We ran r²SCAN+U on K4CdPu3O12 (Im-3m) and found that its formation enthalpy is -2.40 eV atom⁻¹.